hexagonal SnNb$_{3}$O$_{6}$ (No. 193)
functional: r²SCAN
Sn 5s partial density of states at the Fermi level per eV per Sn atom: 0.003
Sn 5p partial density of states at the Fermi level per eV per Sn atom: 0.025
Nb 4d partial density of states at the Fermi level per eV per Nb atom: 0.64
O 2p partial density of states at the Fermi level per eV per O atom: 0.070

monoclinic CsKNaI$_{3}$ (No. 11)
functional: r2SCAN+rVV10
calculated E$_{g}$ (direct): 4.13 eV
calculated electronic band gap E$_{g}$ with SOC included: 3.87 eV

monoclinic LiSH·H$_{2}$O (No. 12)
functional: r2SCAN+rVV10
stiffness matrix element C$_{11}$: 33.0 GPa
stiffness matrix element C$_{12}$: 21.5 GPa
stiffness matrix element C$_{13}$: 13.3 GPa
stiffness matrix element C$_{22}$: 34.7 GPa
stiffness matrix element C$_{23}$: 15.7 GPa
stiffness matrix element C$_{33}$: 51.7 GPa

orthorhombic BaMnAl$_{4}$ (No. 51)
functional: r²SCAN
stiffness matrix element C$_{11}$: 121 GPa
stiffness matrix element C$_{12}$: 35.1 GPa
stiffness matrix element C$_{13}$: 18.5 GPa
stiffness matrix element C$_{22}$: 106 GPa
stiffness matrix element C$_{23}$: 22.2 GPa
stiffness matrix element C$_{33}$: 72.5 GPa

monoclinic Cs$_{3}$Tm$_{11}$Te$_{18}$ (No. 12)
functional: r2SCAN+rVV10
avg. Bader vol. (Cs): 41.1 Å^3
avg. Bader vol. (Tm): 16.5 Å^3
avg. Bader vol. (Te): 46.0 Å^3

orthorhombic Rh$_{5}$Sn$_{2}$Ge (No. 55)
functional: r²SCAN
enthalpy of formation: -0.44 eV/atom

La6Co3Zn (P21/m)
functional: r²SCAN
J$_{s}$: 0.039 T
spin polarisation at the Fermi level: -3 %

monoclinic Ge$_{3}$AsTe$_{6}$ (No. 11)
functional: r2SCAN+rVV10
G: 14.3 GPa
modulus of elasticity: 36.7 GPa
negative ratio of transverse to axial strain: 0.29
ρ$_{calc}$: 6.09 g/cm³
B: 26.4 GPa
Ranganathan–Ostoja-Starzewski anisotropy index: 2.0